DFT results

Within PBEsol, Co3FeGe (space group Cmcm, #63) (at a pressure of 6 GPa) is found to have a theoretical bandgap energy of 0.0 eV.
Within B3PW91, orthorhombic potassium metaniobate is found to have a theoretical bandgap energy of 3.6 eV.